First-principles data

We ran DFT (PBEsol) on a-Ni2Si (quenched from the melt, started from a ferromagnetic spin configuration) (remark: a learned potential made the glass) and found that its typical nearest Si–Si distance is 2.71 Å, its typical nearest-neighbour distance from Si to Ni is 2.23 Å and its typical nearest Ni–Ni distance is 2.44 Å.